Q: What does r2SCAN ΔSCF on HSE06 geometries give for an O atom (bonded to 2 Si at 1.59 to 1.67 Å with an angle of 144°; 1.6 Å from the defect's centre; 0.2 Å into the Si from the interface) at a Si dangling bond (backed by two Si and one O) (charge +1; 1.1 Å into the Si from the interface) in a stack of Si(001)–HfO2 interface (remark: atoms' shifts narrowly missed their lab check; one small model of the interface; includes this model's interface dipole)?
A: The core-level O 1s binding-energy shift (relative to the mean line inside the amorphous HfO2 without the defect) is 1.28 eV.

Task: estimate the optB88-vdW//r2SCAN+rVV10 result for the reaction [C6H17N2Si]* + HfCl4 → Cl* + [C6H17N2Si]HfCl3* at a full inhibitor layer of bis(dimethylamino)dimethylsilane (bound by SiMe2(NMe2)2 → SiC6H17N2* + ½ H2; 0.7 per nm²) on bare Co(0001) (1.47 nm² cell) (remark: not checked against measurements; from a constrained structure, not a true saddle).
Answer: transition-state energy (relative to the separated reactants) -0.42 eV and activation barrier (from the adsorbed state) 1.68 eV

Task: estimate the r2SCAN ΔSCF result for an O atom (bonded to 3 Hf at 2.08 to 2.12 Å; 3.1 Å from the defect's centre; 4.3 Å into the monoclinic HfO2(010) from the electrode's outer plane) at N on O's site (4.3 Å into the monoclinic HfO2(010) from the electrode's outer plane) in a stack of TiN(001)–monoclinic HfO2(010)–TiN(001) sandwich structure (remark: atoms' shifts narrowly missed their lab check; one small model of the interface; the stack has a lower, rebuilt form; includes a wider rearrangement of the stack; the shift's zero is unsure by a few tenths of an eV).
Answer: core-level O 1s binding-energy shift (relative to the mean line 3 to 5.5 Å from the metal in the monoclinic HfO2(010) without the defect) 0.40 eV

Q: What does r2SCAN+rVV10 give for Rh ad-cluster of 2 atoms on a freestanding MoS2 sheet one layer thick, lacking one in 16 of its top S atoms (most stable structure that is 3D or stands on the surface)?
A: The shortest Rh-Rh distance within the cluster is 2.34 Å, the shortest distance to a surface S atom is 2.25 Å, the net Bader charge on the cluster is 0.29 e, the net Hirshfeld spin moment on the cluster is 3.2 μB and the adhesion energy against the free cluster frozen in this shape (positive if bound) is 2.55 eV.

Q: What does r2SCAN-D4//ωB97X-D3(BJ) give for the gas-phase dissociative electron attachment e⁻ + RhCp(CO)2 → Rh(CO)2⁻ + Cp (remark: not checked against measurements)?
A: The thermochemical threshold energy at 0 K is 1.50 eV.

Q: What does DD-RSH-CAM give for an Ag_Ge center in zinc-blende Ge0.5Si0.5 (F-43m)?
A: The zero phonon line (hole capture at charge -1) is 0.54 eV.

Q: What does transition-state theory on rev-vdW-DF2//r2SCAN+rVV10 give for methoxo(methyl)bis(methylcyclopentadienyl)hafnium adsorbed on a full inhibitor layer of acetic acid (bound by AcOH + OH* → C2H3O2* + H2O; 3.4 per nm²) on non-crystalline SiO2 with 4.1 surface OH groups per square nanometer (simulation cell cross-section 1.45 nm²) (remark: not checked against measurements; one patch of a glass that a learned potential made; the slab has a lower form; with estimated vibrations)?
A: The Arrhenius activation energy of molecular desorption (250 °C) is 0.65 eV, the log10 of the rate constant of molecular desorption in s⁻¹ (150 °C) is 11.0 and the log10 of the rate constant of molecular desorption in s⁻¹ (250 °C) is 12.5.

Task: estimate the r2SCAN+rVV10 result for the etch step (*Ge)3GeCl + HF(g) → (*Ge)3GeF + HCl(g) (HF replacing Cl) on Ge(111), with one Cl on each top Ge atom (1.25 nm² cell).
Answer: length of the new Ge-F bond in the product 1.75 Å

Q: What does DFT (r2SCAN) give for Ti solute at the Σ11 (113)/[1-10] symmetrical tilt grain boundary of bcc Mo (Mo-site substitution, d = 3.1 Å from the GB plane, GB area per solute 0.99 nm²) (remark: this method missed its lab check)?
A: The segregation energy from a substitutional site in bulk Mo (negative if bound) is 0.13 eV.

Q: What does DFT (r2SCAN) give for an H atom (of a hydroxyl; nearest O at 0.981 and 2.00 Å; its O has Zn at 2.05 Å (which has 5 O), In at 2.21 Å (5 O), In at 2.37 Å (6 O)) at interstitial H (charge +1; as a hydroxyl; nearest metals In at 2.6 Å, In at 2.6 Å, Zn at 2.8 Å, In at 2.8 Å and Zn at 3.0 Å) in InGaZnO4 (amorphous, low density, 4.75 g/cm³) (remark: such values missed their lab check, which had only other elements; a learned potential made the glass)?
A: The quadrupole coupling C_Q of ²H is 0.249 MHz and the field-gradient asymmetry η is 0.07.

Q: What does hybrid DFT (HSE06) give for a N_O center in rutile germanium oxide (charge +2, spin 1/2, about C1 symmetry, nucleus: Ge with 5 O at 1.83 to 1.91 Å and 1 N at 2.04 Å, 2.04 Å from the atom with the most spin) (remark: this charge is never the stable one; the isotropic part lacks core polarization)?
A: The isotropic ⁷³Ge hyperfine coupling a is 8.05 MHz and the axial ⁷³Ge hyperfine coupling b (A∥ = a + 2b) is 0.20 MHz.

Task: estimate the r2SCAN ΔSCF on r2SCAN+rVV10 geometries result for a surface Al atom (bonded to 3 O, and to I of the adsorbate; 0.5 Å above the adsorbate-free surface's top heavy atom) beside reacted HfI4 (split into HfI3 (on Al and O) and I (on Al)) on bare, unpassivated (0001) surface of the α polymorph of Al2O3 (adsorbed at an areal density of 0.73/nm²) (remark: its lab check passed, but had no case like this; other products may be lower).
Answer: core-level Al 2p3/2 binding-energy shift (relative to the substrate's own line) -0.91 eV, initial-state part of the Al 2p3/2 shift (relative to the substrate's own line) -0.91 eV and final-state (screening) part of the Al 2p3/2 shift (relative to the substrate's own line) 0.00 eV

Task: estimate the r2SCAN-D4//ωB97X-D3(BJ) result for gaseous AsH2(tBu) (name: (tert-butyl)arsine).
Answer: adiabatic ionization energy 8.39 eV

Q: What does LAK on r2SCAN geometries give for a Ga atom (bonded to 4 O; 3.90 Å from the defect) at interstitial H (charge +1; as a hydroxyl; nearest metals Ga at 2.4 Å, Zn at 2.6 Å, Zn at 2.7 Å, Zn at 2.8 Å and Ga at 3.2 Å) in amorphous indium gallium zinc oxide with an atomic ratio of In:Ga:Zn = 1:3:6 (remark: such values missed their lab check; a learned potential made the glass; the sign means little, as η is near 1)?
A: The quadrupole coupling C_Q of ⁷¹Ga is 9.1 MHz.

Task: estimate the PBE0-D3(BJ) result for the gas-phase reaction Ir(EtCp)(CO)2 → Ir(CO)2 + EtCp (remark: not checked against measurements; spin-orbit coupling is treated only roughly).
Answer: bond dissociation enthalpy at 298 K 389.6 kJ/mol and reaction entropy at 298 K and 1 bar 187 J/(mol K)

Task: estimate the rev-vdW-DF2 result for chlorine loss from adsorbed SiH2Cl2 (SiH2Cl2* → SiH2Cl* + Cl*) on the Si-terminated C54-TiSi2(111) slab carrying 3.7 preadsorbed N(CH3)2/nm² (cell cross-section 1.36 nm^2) (remark: the layer rearranges into a higher form than its reference, and a lower one may exist).
Answer: Si-Cl distance in the transition state (breaking bond) 2.62 Å, magnitude of the transition state's imaginary frequency (rigid slab) 120 cm-1, net Bader charge on the adsorbate in the transition state -0.82 e and zero-point correction to the forward barrier -0.05 eV